When the reaction SiH3CH3* → CH3* + SiH3* on Ru/Si-terminated CsCl-type RuSi(110) precovered with 6.2 CO per nm² (supercell area of 0.97 nm²) is calculated with rev-vdW-DF2 (remark: this method missed its lab check on clean surfaces' barriers; it may split as it lands; the surface itself rearranges), the reaction barrier measured from the adsorbed reactant is 1.54 eV. When an O atom (bonded to 3 In and 1 Zn; 3.18 Å from the defect) at interstitial H (charge +1; as a hydroxyl; nearest metals Ga at 2.5 Å, Zn at 2.6 Å, Zn at 2.8 Å, In at 2.9 Å and In at 2.9 Å) in amorphous InGaZnO_x (In/Ga/Zn molar ratio 2/3/1) is calculated with DFT (r2SCAN) (remark: not checked against measurements; a learned potential made the glass; without the cell's charged background, about 0.2 eV higher per unit of positive charge; with the core hole its sign may differ), the initial-state O 1s core-level shift (CLS) from the mean O binding energy in the defect-free film is 0.26 eV and the initial-state contribution to the O 1s binding energy shift, referenced to the same atom with no defect present is 0.20 eV. We ran r2SCAN+rVV10 on the reaction Zn-O + CH3OH → Zn-OCH3 + H-O of one molecule with one Zn-O bond in amorphous Zn2SiO4 (at one 1.97 Å bond picked as typical, with the attacked Zn bonded to 4 O, and the leaving O to 1 Si and 2 Zn at angles of 117° and 130° to the bond) (remark: a learned potential made the glass; other bonds change too; includes a lasting rearrangement of the glass) and found that its zero-point contribution to the precursor-state energy (referenced to the gas-phase molecule and pristine glass) is 0.10 eV and its ZPE(products) − ZPE(free reactant molecule) − ZPE(empty glass) is 0.08 eV. We ran ωB97M-V/C-PCM//B3LYP-D4 with no outer waters and a literature proton hydration energy on [WO2F3(H2O)]⁻ + e⁻ ⇌ [WOF3(OH)2]²⁻ (aq) (remark: the same calculation in ωB97M-V/SMD missed its lab check) and found that its standard reduction potential vs. SHE is -0.96 V. When the H(i)–Nb(Hf) pair in monoclinic HfO2 (charge +1, spin 1/2, about C1 symmetry, nucleus: Hf with 7 O at 2.04 to 2.24 Å, 3.38 Å from the atom with the most spin) is calculated with hybrid DFT (HSE06) (remark: hardly checked against measurements for such a metal; the isotropic part lacks core polarization), the ¹⁷⁷Hf principal hyperfine coupling constant (smallest in magnitude) is 17.5 MHz, the principal component of A(¹⁷⁷Hf) with the second-largest magnitude is 18.5 MHz and the principal component of A(¹⁷⁷Hf) with the largest absolute value is 19.1 MHz. We ran a collision-limit estimate on r2SCAN-D4//PBE0-D3(BJ) on the gas-phase reaction MoCl3(NMe2)2 → MoCl3(NMe2) + NMe2 (remark: not checked against measurements) and found that its common logarithm of an upper bound on the high-pressure-limit rate constant in s⁻¹ at 200 °C is -1.7 and its common logarithm of an upper bound on the high-pressure-limit rate constant in s⁻¹ at 300 °C is 1.9. When the elementary step Mo((CH3)3CN)2Cl2* → Mo(CH3C(CH2)(CH3)N)((CH3)3CN)Cl2* + H* on an Al-precovered (14.3 nm⁻²) Mo(110) slab (supercell area of 1.75 nm²) is calculated with optB88-vdW//rev-vdW-DF2 (remark: the same calculation in rev-vdW-DF2 missed its lab check on clean surfaces' barriers; the clean surface was searched harder than the layer), the E_TS(covered) − E_TS(clean), both relative to the gas phase is 3.07 eV. We ran RPBE//rev-vdW-DF2 on the reaction Hf(N(CH3)2)3(NH3)* = Hf(N(CH3)2)3* + NH3* on the HfN(100) surface terminated by Hf/N (remark: the barrier may be too low, as DFT didn't follow the whole path) and found that its reaction barrier measured from the adsorbed reactant is 1.10 eV. We ran DFT (r2SCAN) on an In atom (neighbours O at 2.08, 2.10, 2.12 and 2.14 Å; nearest metal Ga at 2.99 Å; 1.84 Å from the defect) at an O vacancy with one H 3.4 Å away (charge 0; as H on metal; the missing O was bonded to 3 In and 1 Zn; the metals nearest to the vacant site are Ga at 1.7 Å, In at 1.8 Å, In at 2.3 Å, Zn at 2.9 Å and In at 3.6 Å) in amorphous InGaZnO_x (In/Ga/Zn molar ratio 2/1/1) (remark: not checked against measurements; a learned potential made the glass; this method's Ga and In couplings were 30 to 70% too small in two measured radicals; the isotropic part lacks core polarization; this form is never the stable one in HSE06) and found that its isotropic hyperfine interaction with the indium-115 nucleus is 529 MHz, its smallest-magnitude principal value of the ¹¹⁵In hyperfine tensor is 504 MHz, its principal hyperfine parameter A_ii of ¹¹⁵In (second largest in magnitude) is 506 MHz and its largest-magnitude principal value of the ¹¹⁵In hyperfine tensor is 577 MHz. We ran rev-vdW-DF2//r2SCAN+rVV10 on the reaction Br(g) → Br(surface) on InP (110) surface, bare before adsorption, with 8.2 × 10¹⁴ Br atoms/cm² adsorbed (1.47 nm² supercell) (remark: r2SCAN+rVV10 missed its lab check on metals; a rebuilt layer, which a real surface needn't reach) and found that its mean energy of reaction for building up this coverage from zero is -2.66 eV. We ran DFT (LDA) on Lu-doped wurtzite GaN with Lu on 33.3% of cation sites (+1% biaxially strained (0001) film, disorder represented by a single Ga32Lu16N48 SQS, concerted polarization flip through the flat-layered hexagonal structure) (remark: the same calculation in r2SCAN+rVV10 missed its lab check; real films switch at far lower fields) and found that its forward-switching intrinsic E_c, from the steepest gradient of the energy–polarization path is 24.4 MV/cm and its E_c (intrinsic, max. path slope, backward) is 24.4 MV/cm. We ran hybrid DFT (HSE06) on the S(C)–B(C) pair in diamond (C) (charge 0, spin 1/2, about Cs symmetry, nucleus: C with 4 C at 1.53 to 1.56 Å, 2.98 Å from the atom with the most spin, mean of 2 alike) and found that its carbon-13 contact hyperfine coupling is 27.7 MHz, its b(¹³C) (where A∥ = a + 2b) is 0.80 MHz, its atomic spin population (Voronoi partitioning) is 0.007 electrons, its site-projected net spin of s character (PAW sphere) is 0.004 electrons and its p-orbital spin population in the atom's PAW sphere is 0.002 electrons. We ran r2SCAN+rVV10 on a C atom (in C2H5N; bonded to 2 H and N) of the adsorbed product of the step NMe2* → MeN=CH2* + H* (earlier: NMe2 is adsorbed alone) on adsorbate-free Cu(111) (adsorbed at an areal density of 1.14/nm²) (remark: the product may have lower forms) and found that its carbon–hydrogen bond length is 1.09 Å, its carbon–nitrogen bond length is 1.27 Å and its height h above the top non-H atom of the adsorbate-free slab is 2.9 Å. When the reaction of the SiCN model cluster Si(CH3)3-NHSiH3 with HF2⁻ and NH4⁺ in water that breaks the Si–N bond (3 extra explicit H2O, [preassociated etchant] = 1 M, direct route, no adduct) is calculated with B3LYP-D4/C-PCM (remark: this method missed its lab check; ωB97M-V's Si-N barriers are far below those from measured etch rates), the ΔG at 25 °C from the lower to the upper of the two points defining the ωB97M-V barrier is 68.4 kJ/mol. We ran hybrid DFT (HSE06) on a Ru(Ti) center in rutile TiO2 (P4_2/mnm) (charge 0, spin 1, about D2h symmetry, nucleus: O with 3 Ti at 1.91 to 1.99 Å, 5.39 Å from the atom with the most spin, mean of 4 alike) and found that its isotropic ¹⁷O hyperfine constant A_iso is -0.23 MHz, its axial component of the ¹⁷O hyperfine tensor, (A∥ − A_iso)/2 is -0.23 MHz, its atomic spin population (Voronoi partitioning) is 0.003 electrons and its p-orbital spin population in the atom's PAW sphere is 0.002 electrons. When the band of the antisymmetric deformation of SnH3 bonded to Si (2 modes per cell) at the reacting site after the step SnH4(g) → SnH3* + H* (at two bonded surface atoms (bare Si and bare Si)) on otherwise H-terminated Si(110) (1.3 nm² surface cell) is calculated with rev-vdW-DF2 (remark: not checked against measurements; the product may have lower forms), the infrared intensity per cell for polarization perpendicular to the surface is 2.4 km/mol. We ran DD-PBE0 on HSE06 geometries on Cd on Ga's site in wurtzite GaN (P63mc) (charge 0, spin 1/2, about Cs symmetry, nucleus: Ga with 4 N at 1.94 to 1.95 Å, 1.95 Å from the atom with the most spin) and found that its ⁶⁹Ga quadrupolar coupling constant C_Q is 12.0 MHz and its atomic spin population (Voronoi partitioning) is -0.004 electrons. When AlAs (F-43m) (in shear on (111) along [-1-12], other stresses relaxed) is calculated with DFT (r2SCAN), the true (Cauchy) shear stress when sheared by 21% is 9.37 GPa, the true (Cauchy) shear stress when sheared by 24.5% is 10.9 GPa and the true (Cauchy) shear stress when sheared by 28% is 12.0 GPa. When an ordered monolayer of the carboxylic acid C13H26O2 (R-COOH → RCOO* + H*, R = dodecyl, H* on a surface anion) on clean MgO(100) surface (molecular coverage 3.25 nm⁻², 2 per periodic cell) is calculated with rev-vdW-DF2 (remark: this kind of calculation missed its lab check), the coating thickness t (highest atom of the surface before coating to highest atom of the monolayer, H ignored) is 11.1 Å. When the gas-phase abstraction W(CH3)6 + NH2 → W(CH2)(CH3)5 + NH3 is calculated with r2SCAN-D4//ωB97X-D3(BJ) (remark: the same calculation in ωB97M-V missed its lab check on transition metals' reaction enthalpies; a species has a lower, rearranged form), the molar reaction enthalpy Δ_rH at T = 298 K is -44.1 kJ/mol. When interstitial F hopping along the Σ5 (310)[001] symmetric tilt grain boundary in NiAl with the CsCl structure is calculated with RPBE (remark: not checked against measurements), the E_m along [001] is 0.67 eV. We ran DFT (r2SCAN) on Hf migration by the vacancy mechanism in zinc-blende GaP (F-43m) (path: the lowest for long-range travel, on Ga's site, paired with a vacancy of Ga, charge -2) (remark: a rival form or path lies close; not checked against measurements) and found that its activation energy for migration under hydrostatic strain, volume change -1.5% is 2.174 eV, its activation energy for migration under hydrostatic strain, volume change +1.5% is 2.071 eV, its migration energy at -2% biaxial strain in the (001) plane for the most favorable orientation is 2.184 eV, its migration energy at +2% biaxial strain in the (001) plane for the most favorable orientation is 1.975 eV, its lowest migration barrier over all orientations with uniaxial stress along [110] giving -1% strain is 2.134 eV and its lowest migration barrier over all orientations with uniaxial stress along [110] giving +1% strain is 2.081 eV. When an O atom (bonded to 1 Ga at 1.84 Å, 1 Zn at 1.98 Å and 1 In at 2.04 Å; 2.6 Å from the defect's centre; 6.4 Å into the amorphous InGaZnO4 from the other interface) at an O vacancy with added F (charge +1; 6.3 Å into the amorphous InGaZnO4 from the interface) in a stack of non-crystalline Al2O3 layer over a non-crystalline InGaZnO4 underlayer is calculated with HSE06 ΔSCF (remark: atoms' shifts narrowly missed their lab check; one small model of the interface), the O 1s core-level shift relative to the same atom in the defect-free structure is 0.75 eV. We ran B2GP-PLYP-D3(BJ)//ωB97X-D3(BJ) on the gas-phase dissociative ionization e⁻ + Nb(iPr)Cl4 → Nb(iPr)Cl3⁺ + Cl + 2 e⁻ (remark: not checked against measurements) and found that its thermodynamic threshold energy at 0 K is 10.25 eV. We ran r2SCAN+rVV10 on titanium-doped ZrO2 in the polar Pca2_1 phase, Ti on 12.5% of cation sites (ε = +2% (biaxial), (001) film, Zr28Ti4O64 SQS supercell, uniform P reversal, spacer and polar layers trading places) (remark: not checked against measurements) and found that its energy of the switched state relative to the initial state, with the dopant sites unchanged is -4.1 meV per formula unit and its spontaneous polarization P_s (half the switched charge along c) is 33.9 μC cm⁻². When one CH4 molecule in a-Si:H with 10 at.% H (H12Si108 model) (at one cell's bottleneck, in a ring of 10 Si atoms, centred 2.05 Å from the nearest atom of the undisturbed glass, closest contact H to Si 1.78 Å) is calculated with r2SCAN+rVV10 (remark: a learned potential made the glass; bonds of the glass change; a lower path may be missing), the site-to-site jump distance across the barrier is 1.8 Å, the maximum net host-atom displacement Δr_max for the jump is 1.5 Å, the hopping barrier for that one jump from its shallower minimum, using coarser settings is 0.27 eV and the E_m of that single hop from its lower-energy site (coarser settings) is 1.75 eV. We ran DD-RSH-CAM on an Al(Sb) center in orthorhombic Sb2S3 (4c Wyckoff site, 5 S neighbors, mean distance 2.70 Å) (remark: a further charge may be stable; a charge may not be stable; a lower state may be missing) and found that its highest thermodynamically stable charge state is 0.00 e and its lowest value of q among the stable charge states is -2 e. When the aqueous cleavage of the Si-O bond of Si(CH3)2-O in the ring Si(CH3)2O(SiH2O)3 (a cluster model of a low-k organosilicate) by HF with H3O⁺ (3 further explicit waters, etchant at 1 mol/L, its parts already together, direct path with no adduct) is calculated with r2SCAN-D4/SMD//B3LYP-D4 (remark: this method missed its lab check), the relative Gibbs energy of the pre-reactive complex (25 °C, separated reactants as zero) is 32.8 kJ/mol, the transition-state free energy at 25 °C for silicon–fluorine bond formation, silicon–oxygen bond cleavage and 3 hydrogen transfers, referenced to infinitely separated reactants is 88.3 kJ/mol and the Gibbs energy ΔG of the post-reactive complex relative to the reactants at infinite separation (25 °C) is 16.6 kJ/mol. When an O atom (bonded to 1 Ga and 2 Zn; 3.45 Å from the defect) at an O vacancy with one H 3.5 Å away (charge -1; as H on metal; the missing O was bonded to 2 Ga and 1 Zn; the metals nearest to the vacant site are Ga at 1.3 Å, Ga at 1.8 Å, Zn at 2.1 Å, Ga at 3.2 Å and Ga at 3.5 Å) in amorphous Ga-Zn-O with Ga:Zn = 2:1 is calculated with HSE06 on r2SCAN geometries (remark: such values missed their lab check; a learned potential made the glass; metals trap two of the electrons; the sign means little, as η is near 1), the ¹⁷O quadrupole coupling constant (C_Q) is 4.06 MHz. When an O atom (bonded to 2 In and 2 Ga; 2.91 Å from the defect) at an O vacancy holding one H (charge -1; as H on metal; the missing O was bonded to 1 In and 2 Ga; nearest metals In at 1.5 Å, Ga at 2.1 Å, Ga at 2.1 Å, In at 3.2 Å and Ga at 3.4 Å) in amorphous In-Ga-O with In:Ga = 2:1 is calculated with DFT (r2SCAN) (remark: not checked against measurements; a learned potential made the glass; the structure isn't a minimum in HSE06; it may ionize in a larger cell; metals trap two of the electrons, and in HSE06 such forms are almost never as stable as charge +1; without the cell's charged background, about 0.2 eV higher per unit of positive charge; with the core hole its sign may differ), the initial-state O 1s core-level shift (CLS) from the mean O binding energy in the defect-free film is 0.16 eV and the initial-state contribution to the O 1s binding energy shift, referenced to the same atom with no defect present is 0.07 eV. We ran r2SCAN+rVV10 on the band of the Si-O stretch of OH bonded to Si (mixed with the antisymmetric Si-N stretch of NH bonded to two Si; one mode per cell) at the reacting site after the step O-H* + HfCl4 → O-HfCl3* + HCl on β-Si3N4(0001) with 6.0 OH/nm² and 6.0 NH/nm² (1.5 nm² surface cell) (remark: the product may have lower forms) and found that its bond length averaged over the stretching bonds is 1.635 Å, its Cartesian interatomic force constant along the bond is 25.7 eV/Å² and its portion of the band attributable to the stated motion is 72 %. We ran hybrid DFT (HSE06) on H interstitial near the amorphous La2O3/amorphous SiO2 interface (z = 5.5 Å into a-La2O3 (z = 0 at interface 1), bonding neighbors: q = +2, 1 La + 1 O, and q = -1, 4 La) (remark: one site in one model) and found that its net magnetic moment (spin only) in charge state +2 is 1 μB, its nearest-neighbor distance of the H atom, to O, charge state +2 is 0.996 Å, its atomic charge of H in the intrinsic atomic orbital basis, charge state +2 is 0.34 e and its highest Hirshfeld atomic spin density, on O, q = +2 is 0.48 μB.